the reaction Al(C2H5)3* → Al(C2H5)2* + C2H5* on Al/Ni-terminated NiAl(110) precovered with 2.1 PF3 per nm² (0.94 nm² cell) was studied in optB88-vdW//rev-vdW-DF2 (remark: the same calculation in rev-vdW-DF2 missed its lab check on clean surfaces' barriers), where its reaction barrier measured from the adsorbed reactant equals 0.07 eV, its energy of the activated complex relative to the reactant in the gas phase equals -1.19 eV and its transition-state energy relative to that on the clean surface, both referenced to the gas phase equals -0.21 eV.

the reaction Zr(N(CH3)2)* → Zr* + N(CH3)2* on Al-terminated D023-ZrAl3(110) was studied in optB88-vdW//rev-vdW-DF2 (remark: the same calculation in rev-vdW-DF2 missed its lab check; the barrier may be too low, as DFT didn't follow the whole path; an earlier saddle may be higher), where its reaction barrier measured from the adsorbed reactant equals 0.96 eV.

Within rev-vdW-DF2, the reaction Ti(N(CH3)2)4* → Ti(CH3NCH2)(N(CH3)2)3* + H* on Si-terminated C54-TiSi2(111) precovered with 8.8 Si per nm² (supercell area of 1.82 nm²) (remark: this method missed its lab check on clean surfaces' barriers; the search may have missed a lower arrangement of the layer) is found to have a reaction barrier measured from the adsorbed reactant of 1.11 eV and an energy of the activated complex relative to the reactant in the gas phase of -0.56 eV.

Within rev-vdW-DF2, the reaction Sc(N(CH3)2)* → Sc* + N(CH3)2* on Sc/Si-terminated ScSi(010) (axes c < a < b) (remark: this method missed its lab check; only an estimate, as no saddle converged) is found to have a reaction barrier measured from the adsorbed reactant of 1.02 eV.

Within r2SCAN+rVV10//rev-vdW-DF2, H elimination from adsorbed Ir(hfac)(CO)2, Ir(hfac)(CO)2* → Ir(CF3C(O)CC(CF3)O)(CO)2* + H*, on Ir(211) at an B precoverage of 2.2 nm⁻² (1.82 nm² cell, hfac: hexafluoroacetylacetonate) (remark: the same calculation in rev-vdW-DF2 missed its lab check on clean surfaces' barriers) is found to have a reaction barrier measured from the adsorbed reactant of 0.98 eV and an energy of the activated complex relative to the reactant in the gas phase of -2.92 eV.

CHNH* → CNH* + H* on Al/Cu-terminated θ-CuAl2(101) was studied in rev-vdW-DF2 (remark: this method missed its lab check), where its reaction barrier measured from the adsorbed reactant equals 1.65 eV.

Within optB88-vdW//rev-vdW-DF2, the reaction SiCl4* → SiCl3* + Cl* on Ni/Si-terminated NiSi(111) precovered with 1.7 CH2CHCH2 per nm² (1.16 nm² cell) (remark: the same calculation in rev-vdW-DF2 missed its lab check on clean surfaces' barriers; DFT didn't follow the whole path) is found to have a reaction barrier measured from the adsorbed reactant of 0.46 eV, an energy of the activated complex relative to the reactant in the gas phase of -0.14 eV and a transition-state energy relative to that on the clean surface, both referenced to the gas phase of -0.17 eV.

CH3C(CH)NC(CH2)NC(CH2)CH2* → CH3C(C)NC(CH2)NC(CH2)CH2* + H* on Al/Cu-terminated η2-CuAl(001) (axes b < c < a) was studied in optB88-vdW//rev-vdW-DF2 (remark: the same calculation in rev-vdW-DF2 missed its lab check), where its reaction barrier measured from the adsorbed reactant equals 1.46 eV.

Within optB88-vdW//rev-vdW-DF2, the surface reaction SiHBr2(a) → SiHBr(a) + Br(a) on the Si termination of HfSi(210) (unit cell axes b < c < a) (remark: the same calculation in rev-vdW-DF2 missed its lab check) is found to have a reaction barrier measured from the adsorbed reactant of 0.07 eV.

the reaction Mo(CH2CHCH2)Cp(CO)2* → Mo(CH2CHCH2)(CO)2* + (Cp)* on Mo(321) precovered with 10.8 NH per nm² (supercell area of 1.67 nm²) was studied in r2SCAN+rVV10//rev-vdW-DF2 (remark: the same calculation in rev-vdW-DF2 missed its lab check on clean surfaces' barriers; an adsorbed state may be short-lived; it may split as it lands; the path may rise further; only an estimate, as no saddle converged), where its reaction barrier measured from the adsorbed reactant equals 1.91 eV.

dissociation of adsorbed cyclo[CH2CH2CH2CHCH] into cyclo[CH2CH2CHCHCH]* and H* on Si/Ti-terminated Ti5Si3(0001) was studied in r2SCAN+rVV10//rev-vdW-DF2 (remark: the same calculation in rev-vdW-DF2 missed its lab check; run without spin, with rev-vdW-DF2's change with spin added; the program warned about an electronic state), where its reaction barrier measured from the adsorbed reactant equals 0.79 eV and its energy of the activated complex relative to the reactant in the gas phase equals -1.36 eV.

the reaction Ru(chd)(CO)3* → Ru(cyclo[CH2CHCHCHCHCH])(CO)3* + H* on Ru(0001) precovered with 3.8 CO per nm² (1.59 nm² cell, chd: 1,3-cyclohexadiene) was studied in rev-vdW-DF2 (remark: this method missed its lab check on clean surfaces' barriers), where its reaction barrier measured from the adsorbed reactant equals 1.07 eV and its energy of the activated complex relative to the reactant in the gas phase equals -2.70 eV.

the decomposition of surface-bound POF3 to surface-bound PF2O and fluorine adatom on Pt(111) was studied in RPBE//rev-vdW-DF2 (remark: the saddle is mainly another motion than the bond's breaking; the reactant is unbound in this method, so this means little), where its reaction barrier measured from the adsorbed reactant equals 1.16 eV.

Within rev-vdW-DF2, dissociation of adsorbed SiH2CH3 into adsorbed CH3 and SiH2 on the (110) surface of tetragonal MoSi2, Mo/Si-terminated (remark: this method missed its lab check) is found to have a reaction barrier measured from the adsorbed reactant of 1.10 eV.

Within r2SCAN+rVV10//rev-vdW-DF2, SiH2I2(ads) → SiHI2(ads) + H(ads) over Cl-precovered (7.2 per nm²) Ru/Si-terminated RuSi(110) of the CsCl type (supercell area of 0.97 nm²) (remark: the same calculation in rev-vdW-DF2 missed its lab check on clean surfaces' barriers; the layer rearranges into a higher form than its reference, and a lower one may exist; an adsorbed state may be short-lived; the surface itself rearranges) is found to have a reaction barrier measured from the adsorbed reactant of 1.02 eV.

Within RPBE//rev-vdW-DF2, the reaction Ni(CH2CHCH2)2* → Ni(CH2CHCH2)(CH2CHCH)* + H* on Al-terminated Ni2Al3(10-11) is found to have a reaction barrier measured from the adsorbed reactant of 0.93 eV and an energy of the activated complex relative to the reactant in the gas phase of -1.21 eV.

Within RPBE//rev-vdW-DF2, the reaction MoI* → Mo* + I* on Si-terminated Mo3Si(110) precovered with 11.8 Si per nm² (1.35 nm² cell) (remark: the surface itself rearranges; the barrier may be too high, as the path starts above the reactants' lowest state) is found to have a reaction barrier measured from the adsorbed reactant of 0.51 eV and an activation energy of the reverse reaction from the separately adsorbed products of 0.31 eV.

the reaction Co(CH2CHCH)(CO)3* → Co(CO)3* + CH2CHCH* on Co/Si-terminated CoSi2(110) was studied in rev-vdW-DF2 (remark: this method missed its lab check; further bonds break past the saddle), where its reaction barrier measured from the adsorbed reactant equals 0.20 eV.

Si3H8* → SiH3SiHSiH3* + H* on Si-terminated NiSi2(111) with 15.6 Si/nm² preadsorbed (supercell area of 1.15 nm²) was studied in optB88-vdW//rev-vdW-DF2 (remark: the same calculation in rev-vdW-DF2 missed its lab check on clean surfaces' barriers), where its reaction barrier measured from the adsorbed reactant equals 0.73 eV and its energy of the activated complex relative to the reactant in the gas phase equals 0.19 eV.

the loss of one H atom from adsorbed CCOH to the Al/Ru-terminated RuAl(110) surface, leaving CCO* and H* was studied in r2SCAN+rVV10//rev-vdW-DF2 (remark: the same calculation in rev-vdW-DF2 missed its lab check; the slab's lower magnetic state isn't used), where its reaction barrier measured from the adsorbed reactant equals 0.95 eV.

Within rev-vdW-DF2, the dissociation of adsorbed Al(CH3)3 into adsorbed Al(CH3)2 and CH3 on the Al/Sc-terminated Al3Sc(111) surface bearing 2.5 acetylacetonate (acac) per nm² (2.03 nm² cell, acac: acetylacetonate) (remark: this method missed its lab check on clean surfaces' barriers; the layer rearranges into a higher form than its reference, and a lower one may exist) is found to have a reaction barrier measured from the adsorbed reactant of 0.60 eV, an activation energy of the reverse reaction from the separately adsorbed products of 1.15 eV and an energy of the activated complex relative to the reactant in the gas phase of -0.29 eV.

Within rev-vdW-DF2, Ta(CH3O)4* + NH3* formation from Ta(CH3O)4(NH3)* on the (10-11) plane of ε-TaN with a terminating N layer (remark: this method missed its lab check) is found to have a reaction barrier measured from the adsorbed reactant of 0.66 eV.

the surface reaction Si2H6(ads) → 2 SiH3(ads) on Co/Si-terminated CoSi(100) with 4.3 PF3 per nm² coadsorbed (supercell area of 1.17 nm²) was studied in r2SCAN+rVV10//rev-vdW-DF2 (remark: the same calculation in rev-vdW-DF2 missed its lab check on clean surfaces' barriers; the barrier may be too high, as the path starts above the reactants' lowest state; a lower path, on which other bonds change too, may exist; the slab's lower magnetic state isn't used), where its reaction barrier measured from the adsorbed reactant equals 1.64 eV, its activation energy of the reverse reaction from the separately adsorbed products equals 2.80 eV, its energy of the activated complex relative to the reactant in the gas phase equals 0.33 eV and its transition-state energy relative to that on the clean surface, both referenced to the gas phase equals 2.40 eV.

Nb(CH3)3Cl2* → Nb(CH3)2Cl2* + CH3* on NbSi2(10-12) with Si termination and a CH3 precoverage of 6.5 per nm² (supercell area of 1.53 nm²) was studied in r2SCAN+rVV10//rev-vdW-DF2 (remark: the same calculation in rev-vdW-DF2 missed its lab check on clean surfaces' barriers; the surface itself rearranges; the barrier may be far too high, as the path may not begin at the reactant's lowest pose; the saddle has no imaginary mode on a rigid slab; the layer rearranges into a higher form than its reference, and a lower one may exist; may include a further rebuilding of the surface), where its reaction barrier measured from the adsorbed reactant equals 1.63 eV.

Within rev-vdW-DF2, the surface reaction cyclo[CH2CH2CH2CHCHCH](ads) → chd(ads) + H(ads) on Rh(100) (chd: 1,3-cyclohexadiene) (remark: this method missed its lab check) is found to have a reaction barrier measured from the adsorbed reactant of 0.30 eV.

Within rev-vdW-DF2, the reaction Si3H8* → SiH3SiH2SiH2* + H* on Ni-terminated δ-Ni2Si(100) (axes b < a < c) precovered with 5.7 Cl per nm² (1.05 nm² cell) (remark: this method missed its lab check on clean surfaces' barriers; an adsorbed state may be short-lived; it may split as it lands) is found to have a reaction barrier measured from the adsorbed reactant of 0.13 eV.

splitting of Ti(C6H6)2* into Ti(C6H6)* + C6H6* on the mixed nitrogen/titanium-terminated TiN(100) surface was studied in r2SCAN+rVV10//rev-vdW-DF2 (remark: the same calculation in rev-vdW-DF2 missed its lab check; the path may rise further; only an estimate, as no saddle converged), where its reaction barrier measured from the adsorbed reactant equals 1.98 eV and its energy of the activated complex relative to the reactant in the gas phase equals 0.83 eV.